Computed values

optB86b-vdW predicts that TaNbC2 (space group P4/mmm) has a formation energy of -0.68 eV/atom.
r²SCAN gives RuMoNb2Ta2N6 (space group P-6) a formation energy of -0.74 eV/atom.
PET-OMAD-S (machine-learned potential) predicts that Ge2SbBiTe5 (space group P3m1) (remark: doubtful: it includes the strain energy of another functional's geometry) has a formation energy of -0.14 eV/atom.
PBE gives Pb2NaCsF6 (space group R3) a formation energy of -2.49 eV/atom.
PET-OMat-S (machine-learned potential) gives TaLiNCl (space group P-6m2) a formation energy of -0.79 eV/atom.
PET-OMat-S (machine-learned potential) gives Pd7Ti4Ge6 (space group Im-3m) a formation energy of -0.52 eV/atom.
PW91 predicts that IrTiTa2O8 (space group Imm2) (remark: doubtful: it includes the strain energy of another functional's geometry) has a formation energy of -2.41 eV/atom.
PET-OMat-S (machine-learned potential) predicts that Pd3Cu3Sn2 (space group R3m) has a formation energy of -0.25 eV/atom.
MACE-MPA-0 (machine-learned potential) predicts that CoRu (space group R-3m) (remark: not the ground state) has a formation energy of 0.20 eV/atom.
SevenNet-0 (machine-learned potential) gives SiCO4 (space group P2_1) a formation energy of -1.84 eV/atom.
r²SCAN gives Be4Te3Se (space group P-43m) a formation energy of -0.56 eV/atom.
r²SCAN gives Ni4GeSi3 (space group Pm) (remark: doubtful: it includes the strain energy of another functional's geometry) a formation energy of -0.41 eV/atom.
MACE-MPA-0 (machine-learned potential) predicts that ZrPb2O6 (space group C222) has a formation energy of -1.53 eV/atom.
LDA gives NbBiSr2O6 (space group P4/mmm) (remark: doubtful: it includes the strain energy of another functional's geometry) a formation energy of -2.62 eV/atom.
PET-OMat-S (machine-learned potential) predicts that TaSrTe3 (space group P6_3/mmc) has a formation energy of -0.68 eV/atom.
PBEsol gives Al3NAs2 (space group Imm2) a formation energy of -0.59 eV/atom.
SevenNet-l3i5+D3(BJ) (machine-learned potential) predicts that SnTiPbSrO6 (space group P4mm) has a formation energy of -2.34 eV/atom.
LDA predicts that NbHf5N6 (space group P-3m1) has a formation energy of -2.13 eV/atom.
LDA gives cubic double perovskite strontium nickel tungstate (remark: doubtful: the run may have ended in a false, metastable or unconverged electronic or spin state) a formation energy of -2.63 eV/atom.
PET-OMAD-S (machine-learned potential) gives AlInN2 (space group Pmma) (remark: doubtful: it includes the strain energy of another functional's geometry) a formation energy of -0.18 eV/atom.
PBE gives Cr11MnAs7 (space group Pm) a formation energy of -0.04 eV/atom.
PBEsol predicts that RuZrSr2O6 (space group Pmm2) (remark: doubtful: it includes the strain energy of another functional's geometry) has a formation energy of -2.68 eV/atom.
PBEsol predicts that Al5Ga2 (space group C2/m) has a formation energy of 0.01 eV/atom.
PET-OMat-S (machine-learned potential) gives Pb2GeSi (space group C2/m) a formation energy of 0.26 eV/atom.